Calculated properties

[ωB97X-D3(BJ)] the gas-phase ligand exchange ReF6 + SiH(CH3)3 → ReHF5 + SiF(CH3)3: length of the newly formed Re–H bond in the first product = 1.64 Å, Mayer bond order of the new Re-H bond in the first product = 0.95, partial atomic charge (Hirshfeld) on Re in product 1 = 0.83 e, length of the newly formed Si–F bond in the second product = 1.62 Å, Mayer bond order of the new Si-F bond in the second product = 1.07, charge on the silicon centre in the second product by Hirshfeld partitioning = 0.45 e